With DFT-r2SCAN, we obtain for a (111) slab of HoPd₂Pb (Fm3̄m) a surface energy per unit area of 1.15 J m-2.
Calculations on a (130) slab of CaAgAsO₄ (Pnma) with DFT-r2SCAN yield a surface energy per unit area of 0.64 J m-2.
Calculations on a (022̄1) slab of Al₂Ti₃Se₈Br₂ (R3̄m) with r2SCAN+rVV10 yield a surface energy per unit area of 0.24 J m-2.
Calculations on a (011̄2) slab of Tb₃Au₃GeSb₃ (R3c) with DFT-r2SCAN yield a surface energy per unit area of 0.93 J m-2.
With DFT-r2SCAN, we obtain for the (110) surface of BaSr3Be4F16 (Pm) a surface energy per unit area of 0.52 J m-2.
With r2SCAN+D4, we obtain for a (021) slab of Sc₄Se₃SCl₄ (Cmm2) a surface energy per unit area of 0.36 J m-2.
Calculations on the (221) surface of L12 HfPt3 (Pm-3m) with DFT-r2SCAN yield a surface energy per unit area of 2.25 J m-2.
With DFT-r2SCAN, we obtain for a (101) slab of CuMgHgAlTe₄ (I4̄) a surface energy per unit area of 0.34 J m-2.